r²SCAN+U run on PuGaO3 (Pnma) finished: enthalpy of formation = -2.87 eV atom⁻¹
HSE06 run on ZrSrBaS4 (I4mm) finished: calculated electronic band gap = 1.22 eV